When monoclinic Ag1 Bi1 Cl6 K1 in #5 is calculated with PBEsol (remark: doubtful: the average over energy may be far from the value at the Fermi level itself, and can even change the other way), the density of states within about 0.2 eV of the Fermi energy is 0.599 states/eV per atom. When tetragonal ordered Mg₀.₂₅Hg₀.₇₅O in #139 is calculated with PBEsol, the density of states within about 0.2 eV of the Fermi energy is 0.094 states/eV per atom. When tetragonal Ba1 Ca2 Sr1 Zn1 in #123 is calculated with PBEsol, the density of states within about 0.2 eV of the Fermi energy is 1.273 states/eV per atom, the G_VRH is 9.10 GPa, the E_VRH is 23.35 GPa, the elastic modulus C11 is 34.75 GPa, the elastic modulus C12 is 9.00 GPa and the elastic modulus C13 is 10.55 GPa. When α-titanium (+5.4% [0001]/[112̄0] shear strain) is calculated with WC, the density of states within about 0.2 eV of the Fermi energy is 1.206 states/eV per atom and the mean magnitude of the group velocity on the Fermi surface is 2.546 10⁵ m/s. When PdNi5 in P-6m2 is calculated with WC, the density of states within about 0.2 eV of the Fermi energy is 2.027 states/eV per atom, the spin polarization near EF is -81.66 % and the maximum atom-resolved spin moment is 0.731 Bohr magnetons. When hexagonal In1 N1 Sc2 in #194 is calculated with HSE03, the density of states within about 0.2 eV of the Fermi energy is 0.463 states/eV per atom. When CsZn4BiAs2 in P4/mmm (at 1.5 GPa) is calculated with optB88-vdW, the density of states within about 0.2 eV of the Fermi energy is 0.147 states/eV per atom. When tetragonal Nb1 Ru1 Ta1 in #107 is calculated with r2SCAN+SOC, the density of states within about 0.2 eV of the Fermi energy is 0.879 states/eV per atom and the mean magnitude of the group velocity on the Fermi surface is 3.789 10⁵ m/s. We ran HISS on ThSi2-type yttrium disilicide ((001) biaxial strain, ε = +1.5%) and found that its density of states within about 0.2 eV of the Fermi energy is 0.330 states/eV per atom. We ran HSE06 on MgZr3 in I4/mmm and found that its density of states within about 0.2 eV of the Fermi energy is 0.585 states/eV per atom and its mean magnitude of the group velocity on the Fermi surface is 2.810 10⁵ m/s. We ran revTPSS on Ni2Cu3Al3 in P-62m and found that its density of states within about 0.2 eV of the Fermi energy is 0.303 states/eV per atom. We ran r2SCAN on rhombohedral Ge6 Pb1 Sn1 in #160 and found that its density of states within about 0.2 eV of the Fermi energy is 0.176 states/eV per atom. When cubic Ni4 Pd1 Sc1 in #216 (uniaxial ε_[110] = +3%, ε⊥ = 0) is calculated with PBEsol, the density of states within about 0.2 eV of the Fermi energy is 1.192 states/eV per atom, the strain energy per atom is 10.08 meV/atom and the σ (uniaxial, tension positive) is 8.218 GPa. When Ti2RuMoC4 in P2/m is calculated with AM05, the density of states within about 0.2 eV of the Fermi energy is 0.369 states/eV per atom. When tetragonal Ga1 Ni2 Si1 in #123 is calculated with LDA, the density of states within about 0.2 eV of the Fermi energy is 0.232 states/eV per atom and the mean magnitude of the group velocity on the Fermi surface is 7.892 10⁵ m/s. When orthorhombic Ag4 Ca1 P2 in #65 (at a pressure of 2.5 GPa) is calculated with LDA, the density of states within about 0.2 eV of the Fermi energy is 0.235 states/eV per atom. We ran PBEsol on tetragonal Cu1 In3 La1 in #107 and found that its density of states within about 0.2 eV of the Fermi energy is 0.329 states/eV per atom, its G_VRH is 30.39 GPa, its E_VRH is 79.90 GPa, its elastic modulus C11 is 106.5 GPa, its elastic modulus C12 is 39.02 GPa and its elastic modulus C13 is 65.48 GPa. When tetragonal Ag1 Ba1 In2 Zn1 in #107 is calculated with optB88-vdW, the density of states within about 0.2 eV of the Fermi energy is 0.560 states/eV per atom. When MgZr2Rh in P4mm (at 6 GPa) is calculated with MS0, the density of states within about 0.2 eV of the Fermi energy is 0.463 states/eV per atom and the mean magnitude of the group velocity on the Fermi surface is 4.169 10⁵ m/s. When cubic Ag4 In1 Sr1 in #216 (at the lattice parameters of SrPt₄In) is calculated with r2SCAN-L, the density of states within about 0.2 eV of the Fermi energy is 0.425 states/eV per atom. When orthorhombic As1 Nb2 Sb3 Ta2 in #25 is calculated with HSEsol, the density of states within about 0.2 eV of the Fermi energy is 0.162 states/eV per atom. When elemental silver ((111) biaxial strain, ε = -1.5%) is calculated with LDA, the density of states within about 0.2 eV of the Fermi energy is 0.266 states/eV per atom, the mean magnitude of the group velocity on the Fermi surface is 14.10 10⁵ m/s, the direction-averaged Drude plasma frequency is 9.116 eV, the ħω_p,ab is 9.144 eV, the intraband plasma frequency ωp (E ∥ c) is 9.060 eV and the (ρλ)_avg over directions is 8.469 10⁻¹⁶ Ω m². As measured, unstrained Ag (Fm-3m) has a plasma energy of 8.81 eV, a plasma energy of 9.12 eV (Drude model) and a plasma energy of 9.2 eV (optical constants). When orthorhombic Al1 Nb6 Ta1 in #65 is calculated with r2SCAN, the density of states within about 0.2 eV of the Fermi energy is 1.042 states/eV per atom. We ran LAK on tetragonal Fe2 Si2 Y1 in #139 and found that its density of states within about 0.2 eV of the Fermi energy is 0.780 states/eV per atom.